DFT results

Within r2SCAN with HSE06 band edges, a Cl interstitial defect in α-AlF₃ (remark: a lower state may be missing; the host's gap may be too narrow; the guest may have taken a host atom's site) is found to have a (0/−1) acceptor level above the valence band of 5.43 eV and a (0/−1) acceptor level below the conduction band of 5.09 eV.
Within HSE06 hybrid DFT, Cd substituting for Ga in CuAu-ordered GaAlAs₂ (P4̄m2) (atomically ordered alloy) (remark: may be too deep; not checked against measurements) is found to have a (0/−1) acceptor level above the valence band of 0.28 eV and a (0/−1) acceptor level below the conduction band of 1.56 eV.
the O-site N dopant in a-InGaZnO₄ (in place of an O atom that had two Ga neighbors at 1.89 and 1.89 Å and one In neighbor at 2.20 Å) was studied in HSE06 hybrid DFT (remark: a learned potential made the glass; not checked against measurements, and a related check on crystals missed; one site in one model), where its (+1/−1) transition level above the valence band equals 1.75 eV.
V_Se point defect in a suspended InSe monolayer was studied in r2SCAN+rVV10 (remark: such values missed their lab check), where its (0/−1) acceptor level above the valence band equals 1.99 eV, its (0/−1) acceptor level below the conduction band equals 0.08 eV, its Fermi-level position of the 0/-1 charge-state transition, with the vacuum level as zero equals -4.28 eV, its (−1/−2) double acceptor level above the valence band equals 2.72 eV, its (−1/−2) double acceptor level below the conduction band equals -0.65 eV and its Fermi-level position of the -1/-2 charge-state transition, with the vacuum level as zero equals -3.55 eV.